Ga₃TeSe₂ (space group Cm) by r2SCAN+D3(BJ) => lowest optical phonon frequency at Γ (imaginary shown as negative) 50.31 1/cm
Mn₃Nb₂V (space group P4/mmm) by r2SCAN => lowest optical phonon frequency at Γ (imaginary shown as negative) 107.5 1/cm